First-principles data

Crystal & Space group & Method & Result & measured \\
\hline
WSb2O8 & Cmcm & r²SCAN+rVV10 & magnetic moment per atom 0.00 μ_B/atom & - \\
Y2S3 & Fddd & r²SCANh & calculated minimum vertical gap between the valence and conduction bands 2.85 eV; volumetric mass density 3.50 g/cm3; E$_{hull}$ (compound itself excluded from the hull) 15 meV/atom & Y2S3 (monoclinic, P21/m): band gap 2.58 eV; Y2S3 (δ, P21/m): density 3.87 g/cm³ \\
Sc$_3$Ag$_2$Zn$_2$ (107) & I4/mmm & r2SCAN meta-GGA & E$_{surf}$ 1.40 J/m2 & - \\
BiTeI & P3m1 & rev-vdW-DF2 & magnetic moment per atom 0.00 μ_B/atom & - \\